First-principles data

r2SCAN+D4 predicts that the (11$\bar{2}$0) surface plane of Bi1 K1 Se1 Te1 (space group #160) (10.9 Å thick film) has a surface energy of 0.46 J m⁻².
LDA gives the (100) surface plane of Ca3 Hf1 N6 Zr2 (space group #12) (21.1 Å thick film) (remark: doubtful: it includes the strain energy of another functional's geometry) a surface energy of 1.22 J m⁻².
WC predicts that the (10$\bar{1}$1) surface plane of Al1 Ga2 La4 (space group #166) (13.3 Å thick film) (remark: doubtful: it includes the strain energy of another functional's geometry) has a surface energy of 0.94 J m⁻².
PET-OMat-S (machine-learned potential) gives the (010) surface plane of orthorhombic MnNiGe (5.4 Å thick film) a surface energy of 1.69 J m⁻².
mBEEF gives the (100) surface plane of Ga1 N1 Sr1 (space group #129) (5.7 Å thick film) (remark: doubtful: it includes the strain energy of another functional's geometry) a surface energy of 0.98 J m⁻².
r2SCAN+rVV10 predicts that the (010) surface plane of C1 Co1 La1 (space group #14) (12.5 Å thick film) has a surface energy of 1.65 J m⁻².
PBEsol predicts that the (100) surface plane of Ag1 Pt2 Zn2 (space group #127) (3.7 Å thick film) has a surface energy of 1.63 J m⁻².
PBEsol gives the (100) surface plane of Bi1 Sc5 Se4 (space group #71) (7.8 Å thick film) a surface energy of 0.90 J m⁻².
r2SCAN gives the (100) surface plane of Al1 Mo1 Sb1 (space group #107) (8.6 Å thick film) a surface energy of 2.04 J m⁻².
HSE06 gives the (100) surface of Fe4ZnGa (space group C2/m) (7.0 Å film) (remark: doubtful: it includes the strain energy of another functional's geometry) a surface energy of 1.96 J m⁻².
PBEsol predicts that the (100) surface plane of La1 Mg2 Pd1 (space group #63) (10.7 Å thick film) has a surface energy of 1.05 J m⁻².
HSE06 gives the (010) surface of W4Mo4Cr (space group Fmmm) (4.7 Å film) (remark: doubtful: it includes the strain energy of another functional's geometry) a surface energy of 3.77 J m⁻².
r2SCAN predicts that the (001) surface plane of Rh1 Ta1 (space group #129) (17.9 Å thick film) has a surface energy of 3.04 J m⁻².
PET-MAD-S 1.6 (machine-learned potential) gives the (010) surface plane of Au1 Cs1 P1 Rb1 (space group #40) (15.2 Å thick film) a surface energy of 0.42 J m⁻².
PBEsol gives the (100) surface plane of N4 Nb1 Zr4 (space group #87) (14.1 Å thick film) a surface energy of 2.27 J m⁻².
HSE06 gives the (11$\bar{2}$0) surface plane of ordered Cs$_{1.5}$Rb$_{0.5}$KSb (space group #156) (15.4 Å thick film) (remark: doubtful: it includes the strain energy of another functional's geometry) a surface energy of 0.22 J m⁻².
LDA predicts that the (10-11) surface of Pt3Zn2 (space group R-3m) (9.7 Å film) (remark: doubtful: it includes the strain energy of another functional's geometry) has a surface energy of 2.45 J m⁻².
LDA predicts that the (001) surface plane of Al2 Ge1 Mn1 (space group #63) (15.7 Å thick film) (remark: doubtful: it includes the strain energy of another functional's geometry) has a surface energy of 1.68 J m⁻².
WC predicts that the (100) surface plane of orthorhombic ruthenium diboride (7.1 Å thick film) (remark: doubtful: it includes the strain energy of another functional's geometry) has a surface energy of 2.88 J m⁻².
HISS gives the (11$\bar{2}$0) surface plane of Co1 O6 Pt2 (space group #162) (10.2 Å thick film) (remark: doubtful: it includes the strain energy of another functional's geometry) a surface energy of 1.38 J m⁻².
BLYP predicts that the (100) surface plane of Bi2 Pd1 Y1 (space group #129) (4.6 Å thick film) (remark: doubtful: it includes the strain energy of another functional's geometry) has a surface energy of 0.25 J m⁻².
PBEsol predicts that the (100) surface plane of Au1 Mn1 O3 (space group #11) (8.9 Å thick film) (remark: not the ground state; doubtful) has a surface energy of 0.84 J m⁻².
PBEsol predicts that the (10$\bar{1}$0) surface plane of Al2 Cu3 Ti1 (space group #194) (3.5 Å thick film) has a surface energy of 1.97 J m⁻².
HSE06 gives the (110) surface plane of Rh4 Sc5 Zr1 (space group #123) (9.0 Å thick film) (remark: doubtful: it includes the strain energy of another functional's geometry) a surface energy of 1.63 J m⁻².
r2SCAN+SOC predicts that the (10$\bar{1}$0) surface plane of Ge1 Hf1 Pt1 (space group #189) (17.4 Å thick film) (remark: doubtful: it includes the strain energy of another functional's geometry) has a surface energy of 2.20 J m⁻².
PET-OMat-S (machine-learned potential) gives the (10$\bar{1}$0) surface plane of Au1 In1 Ni2 (space group #183) (10.2 Å thick film) a surface energy of 1.08 J m⁻².
PBEsol predicts that the (11$\bar{2}$0) surface plane of Co2 Ni3 Pt2 (space group #166) (3.9 Å thick film) has a surface energy of 2.43 J m⁻².
HSE06 predicts that the (110) surface plane of Ba5 Mg1 (space group #12) (8.3 Å thick film) (remark: doubtful: it includes the strain energy of another functional's geometry) has a surface energy of 0.38 J m⁻².
PBEsol predicts that the (010) surface of Ga3AlSeTe5 (space group Cm) (4.1 Å film) has a surface energy of 0.28 J m⁻².
r2SCAN predicts that the (100) surface plane of Cu5 Ge1 Pt2 (space group #55) (5.2 Å thick film) has a surface energy of 1.60 J m⁻².
LDA gives the (100) surface plane of Al1 Pt8 (space group #139) (16.5 Å thick film) (remark: doubtful: it includes the strain energy of another functional's geometry) a surface energy of 2.87 J m⁻².
r2SCAN predicts that the (101) surface of LaRu2P2 (space group I4/mmm) (11.3 Å film) (remark: doubtful: it includes the strain energy of another functional's geometry) has a surface energy of 1.57 J m⁻².